Calculated properties

| Crystal | Case | Theory | Remark | Lone α-In$_2$Se$_3$-type In$_2$S$_3$ layer potential step magnitude on this lattice [V] |
|---|---|---|---|---|
| 3-layer stack of α-In2Se3-type In2S3 (fourfold side up) in AcBbA BaCcB CbAaC stacking | sites lettered from the bottom, anions in capitals | r2SCAN+rVV10 | not checked against measurements | 1.64 |